Calculated properties

| Crystal | Space group | Case | Functional | Remark | Result |
|---|---|---|---|---|---|
| KBaSb | P63/mmc | Rb substituting for Ba, 1 in 12 | DFT (r2SCAN) | doubtful | ΔE_sub 1.70 eV |
| YTl₂BiS₄ | P2/m | Pb atom occupying a Bi lattice site, substitution level 1/4 | DFT-LDA | - | ΔE_sub 0.20 eV |
| NiCu₇Zn₄ | P1̄ | Au atom occupying a Cu lattice site (next to 7 Cu, 2 Ni and 3 Zn), substitution level 1/14 | hybrid DFT (HSE06) | - | D(E) averaged from about 0.4 eV below to about 0.4 eV above E_F 0.246 states/eV per atom |
| Ba2CuP2O8 | C2/m | (001) surface, 19.8 Å film | hybrid DFT (HSE06) | not the ground state | E_vac − E_CBM 3.08 eV |